Computed values

crystal  space group  method  weight loss as tellurium in the first decomposition step [%]
Na2MgSc2Te5  C2/m  r2SCAN+rVV10  16.0
CaMg3Te4  No. 123  r2SCAN+rVV10  61.4